formula, symmetry, method, remark, magnetic moment [μB per atom]
Lu₃Ru₃GeAs₂, #189, r2SCAN, -, 0.00
GeAs₄S₄, #88, r2SCAN+rVV10, -, 0.00
KGe₇As₈P₃, #26, r2SCAN+rVV10, -, 0.00
PbInIBr₂, #2, BEEF-vdW, -, 0.00
TaRe₂, #164, r2SCAN, -, 0.00
SmBi(AsO4)2, I-4, r2SCAN, 4f moments left out, 0.00
Pb₂YSbO₆, #225, r2SCAN, -, 0.00
SrY₃Bi₄, #221, r2SCAN, -, 0.00
Pt7Al, P4/mmm, r2SCAN, -, 0.00
CuNbSe₂, #186, r2SCAN, -, 0.00
Co2NiBe2B, Cmcm, r2SCAN, -, 0.00
Bi₂O₂Se, #139, HSE06, -, 0.00
ZrSb, #198, r2SCAN, -, 0.00
Cs₃SbO₄, #62, r2SCAN+rVV10, -, 0.00
ScTc₃C, #221, r2SCAN+rVV10, -, 0.46
Ba₂Sr₄N₃H₃, #12, r2SCAN+rVV10, -, 0.00
Rb2TlSn3F9, Amm2, r2SCAN, -, 0.00
Cs₂MnSnCl₆, #123, r2SCAN+rVV10, -, 0.00
orthorhombic Cr₂B, -, r2SCAN, -, 0.00
TaSe2Br2, C2/m, HSE06+D3, -, 0.00
LiMgPt₂Sb₂, #122, r2SCAN, -, 0.00
CsLaAg₂Hg₂, #164, r2SCAN, -, 0.00
Ra₂PtGa, #160, r2SCAN, -, 0.10
AtCl₄, #141, r2SCAN+rVV10, -, 0.00